{"formula": "gaseous SeEt2", "case": "name: diethylselenium", "xc": "ωB97M-V//ωB97X-D3(BJ)", "remark": "not checked against measurements", "adiabatic ionization energy [eV]": 7.98}
{"formula": "the gas-phase oxidative addition Co(CO)3 + H2O → CoH(OH)(CO)3", "xc": "r²SCAN-D4//ωB97X-D3(BJ)", "remark": "the same calculation in ωB97M-V missed its lab check on activation energies", "activation enthalpy at 298 K (from separated reactants, doublet path) [kJ/mol]": 69.2}
{"formula": "Ru (0001), bare", "case": "trichloro(propyl)silane adsorbed, simulation cell cross-section 1.01 nm²", "xc": "transition-state theory on optB88-vdW//r²SCAN+rVV10", "remark": "not checked against measurements", "Arrhenius activation energy of molecular desorption (250 °C) [eV]": 0.85, "log10 of the rate constant of molecular desorption in s⁻¹ (150 °C)": 7.6, "log10 of the rate constant of molecular desorption in s⁻¹ (250 °C)": 9.5, "log10 of the rate constant of molecular desorption in s⁻¹ (350 °C)": 10.8, "log10 of the rate constant of molecular desorption in s⁻¹ (450 °C)": 11.7}
{"formula": "diamond cubic Si", "case": "complex of S on a lattice site and Al on a lattice site, charge state 0, total spin 1/2, point group approx. Cs", "xc": "r²SCAN on HSE06 geometries", "net spin on all the Al atoms [electrons]": 0.01, "net spin on all the S atoms [electrons]": 0.06, "net spin on all the Si atoms [electrons]": 0.93}
{"formula": "free-standing monolayer h-BN with one H-functionalized pore (six-atom ring vacancy, one H at each of the 6 rim sites) and a single H2 molecule on the sheet", "xc": "HSE06-D3(BJ) on r²SCAN+rVV10 geometries", "remark": "r2SCAN+rVV10 missed its lab check on the few such cases measured; partly strain, at r2SCAN+rVV10's lattice constant", "energy relative to the free gas (at the transition state for passing through) [eV]": 0.66, "barrier to pass through the sheet from its physisorption well [eV]": 0.71}
{"formula": "a free-standing (11-20) film of 6 cation layers cut from α (corundum, R-3c) Ga2O3", "case": "indexed on a 5.0 × 5.0 × 13.4 Å cell, with 2 H2O taken up on each face per 39 Å² cell", "xc": "r²SCAN+rVV10", "remark": "not checked against measurements; sensitive to the arrangement of H; the k-mesh can miss a band edge", "ionisation energy (mean of both faces) [eV]": 6.56, "electron affinity (mean of both faces) [eV]": 2.99, "theoretical band gap (counting any surface states) [eV]": 3.6}
{"formula": "t-HfO2 (101) slab in vacuum (P42/nmc, 6 cation layers)", "case": "indexed with a = 3.6 Å, b = 3.6 Å, c = 5.2 Å, no adsorbates, Be-doped in the first cation layer, 1 Be on Hf sites and 1 O vacancy per 45 Å² cell", "xc": "r²SCAN+rVV10", "remark": "not checked against measurements; the doped film is only metastable", "solution energy (taking up wurtzite BeO and giving off monoclinic HfO2) [eV per Be]": 1.014, "change on doping in the vacuum-level step (face near the dopants minus far face) [eV]": 0.08}
{"formula": "Ni2Si", "sg": "#62", "case": "(111) slab, outer planes as cut: Ni/Si/Si/Ni2 at depths of 0.0/0.6/0.8/1.0 Å, axes: 5.0 × 3.7 × 7.0 Å", "xc": "optB88-vdW//rev-vdW-DF2", "remark": "not checked against measurements", "surface energy (at mid-range chemical potentials) [J/m²]": 2.0}
{"formula": "the gas-phase dissociation SbMe2⁻ → SbMe⁻ + CH3", "xc": "ωB97M-V//ωB97X-D3(BJ)", "remark": "not checked against measurements", "dissociation energy at 0 K [eV]": 2.13}
{"formula": "anatase TiO2", "sg": "#141", "case": "interstitial Pt atom, at the chemical-potential limit giving the lowest formation energy, Δμ(Pt) = 0 eV (elemental reference)", "xc": "r²SCAN with HSE06 band edges", "remark": "a lower state may be missing; an unsure finite-size correction; not checked against measurements", "formation energy with Fermi level at valence band top (charge +5) [eV]": -6.66, "formation energy with Fermi level at valence band top (charge +4) [eV]": -6.22, "formation energy with Fermi level in mid gap [eV]": 1.04}
{"formula": "amorphous In-Zn-O with In:Zn = 1:2", "case": "In atom (bonded to 5 O; 3.09 Å from the defect) at interstitial H (charge +1; as a hydroxyl; nearest metals Zn at 2.4 Å, Zn at 2.6 Å, Zn at 2.6 Å, Zn at 2.6 Å and Zn at 2.7 Å)", "xc": "r2SCAN meta-GGA", "remark": "not checked against measurements; a learned potential made the glass; the structure isn't a minimum in HSE06; without the cell's charged background, about 0.2 eV higher per unit of positive charge; with the core hole its sign may differ", "initial-state In 1s binding-energy shift (relative to its element's mean in the defect-free film) [eV]": 0.15, "initial-state In 1s binding-energy shift (relative to the same atom without the defect) [eV]": -0.08}
{"formula": "intermediate in the gas-phase formation of CuH2I from CuI and H2 via oxidative addition", "case": "singlet spin state, old bonds retained alongside the new", "xc": "PW6B95-D3(BJ)//ωB97X-D3(BJ)", "remark": "not checked against measurements", "enthalpy at 298 K relative to the separated reactants [kJ/mol]": -50.1}
{"formula": "Ti-site-substituted SrTiO3 in the perovskite structure (1 Zr per 4 f.u.)", "case": "stress-free, space group P1, pseudocubic axes a ≤ b ≤ c", "xc": "DFT-LDA", "remark": "not checked against measurements; the cell is polar, so this may be a frozen ferroelectric's response; omits the quantum motion that keeps real SrTiO3 non-polar; includes local shifts around the defects", "ionic polarization from formal charges [μC/cm²]": 9.9}
{"formula": "elementary step CH3CNCH3* → CH3NCCH2* + H* at the Al/Ni-terminated (110) surface of NiAl", "xc": "r²SCAN+rVV10//rev-vdW-DF2", "remark": "the same calculation in rev-vdW-DF2 missed its lab check", "activation barrier from the adsorbed reactant [eV]": 1.05}
{"formula": "dissociation of gaseous GeF2(NH2)2⁺ into GeF(NH2)2 and F⁺", "xc": "ωB97M-V//ωB97X-D3(BJ)", "remark": "not checked against measurements", "dissociation energy at 0 K [eV]": 13.04}
{"formula": "a-In–Ga–Zn–O with cation ratio In:Ga:Zn = 2:2:1", "case": "H atom (of a hydroxyl; nearest O at 0.988 and 1.71 Å; its O has In at 2.17 Å (which has 6 O), In at 2.24 Å (6 O), In at 2.28 Å (6 O)) at interstitial H (charge +1; as a hydroxyl; nearest metals In at 2.3 Å, Ga at 2.6 Å, In at 2.6 Å, In at 2.7 Å and Ga at 2.9 Å)", "xc": "LAK on r²SCAN geometries", "remark": "such values missed their lab check, which had only other elements; a learned potential made the glass", "quadrupole coupling C_Q of ²H [MHz]": 0.221, "field-gradient asymmetry η": 0.05}
{"formula": "dangling bond of Ge3≡Ge• type near the Ge(001)/Al2O3 interface", "case": "0.7 Å into the Ge from interface 1, the upper (001) face of Ge against Al2O3, total charge +1, reaction: among the atoms of Ge-H + H in a bond of the channel, a step that breaks Ge-Ge, Ge-H, Ge-O and Ge-H and forms Ge-Ge, Ge-O and O-H", "xc": "r2SCAN meta-GGA", "remark": "one path at one site in one model; a more direct path may be much lower; the start is hardly a minimum; more than one step, with one saddle converged; not checked against measurements", "forward barrier [eV]": 0.02}
{"formula": "H-covered GaP(001)-2×2", "case": "reaction In(CH3)3(g) + H* → In(CH3)2* + CH4(g) (exchange with a surface group; the molecule's C atom bonds to the surface group's H atom, and the rest of the molecule stays on the surface) at a surface P atom, 1 H atom per dimer, A_cell = 1.18 nm²", "xc": "rev-vdW-DF2//r²SCAN+rVV10", "remark": "not checked against measurements", "adsorption energy before reaction (negative if bound) [eV]": -0.83, "reaction energy (from the separated reactants to the separated products) [eV]": -1.54, "reaction energy (from the separated reactants to the adsorbed products, before desorption) [eV]": -1.72, "desorption energy of the gaseous product [eV]": 0.18}
{"formula": "interfacial Ag at coincident Cu(111)/Ti(0001)", "case": "preferred site, one solute per 0.66 nm², interface cell of 4:3 surface cells, relative rotation 30°, strain applied to Ti -0.6% and -0.6%", "xc": "r2SCAN meta-GGA", "remark": "an idealized interface, with no sites tried inside the Ti", "shortest Ag-Cu distance from the solute [Å]": 2.50, "shortest Ag-Ti distance from the solute [Å]": 2.58, "Hirshfeld magnetic moment of the Ag solute [μB]": 0.00, "Voronoi volume of the Ag solute [Å³]": 13.5}
{"formula": "gaseous CH3NCH2CH2N(CH3)2", "xc": "ωB97M-V//ωB97X-D3(BJ)", "remark": "not checked against measurements", "adiabatic electron affinity [eV]": 0.72}
{"formula": "Ti3Pt5", "sg": "Ibam", "case": "r2SCAN structure, axes a < c < b", "xc": "LAK", "product ρλ of resistivity and mean free path (constant mean free path, along a) [×10⁻¹⁶ Ω m²]": 16.9, "product ρλ of resistivity and mean free path (constant mean free path, along b) [×10⁻¹⁶ Ω m²]": 26.9, "product ρλ of resistivity and mean free path (constant mean free path, along c) [×10⁻¹⁶ Ω m²]": 20.9, "product ρλ of resistivity and mean free path (constant mean free path, from the conductivity's mean over directions) [×10⁻¹⁶ Ω m²]": 20.8}
{"formula": "gas-phase dissociative ionization e⁻ + ZnEt(SiMe3) → Zn(SiMe3)⁺ + C2H5 + 2 e⁻", "xc": "r²SCAN-D4//ωB97X-D3(BJ)", "remark": "not checked against measurements", "thermochemical threshold energy at 0 K [eV]": 8.51}
{"formula": "gas-phase reaction WCl5 + HOSiH2OSiH2OH → W(OSiH2OSiH2OH)Cl4 + HCl", "case": "second reactant: a molecular model of a pair of neighbouring silanols; surface modeled: silica", "xc": "ωB97M-V//ωB97X-D3(BJ)", "Eckart tunneling factor at the highest transition state (100 °C)": 1, "Eckart tunneling factor at the highest transition state (200 °C)": 1, "Eckart tunneling factor at the highest transition state (300 °C)": 1, "Eckart tunneling factor at the highest transition state (400 °C)": 1}
{"formula": "sapphire (Al2O3)", "case": "complex of an interstitial H atom and a C atom occupying an O lattice site, charge +1, C1 symmetry, atom: the defect's C, with 1 H, 1 O and 4 Al as neighbours", "xc": "r2SCAN meta-GGA", "single-atom (Einstein) wavenumber (stiffest axis, with all other atoms held) [cm-1]": 1076, "single-atom (Einstein) wavenumber (middle axis, with all other atoms held) [cm-1]": 756, "single-atom (Einstein) wavenumber (softest axis, with all other atoms held) [cm-1]": 476}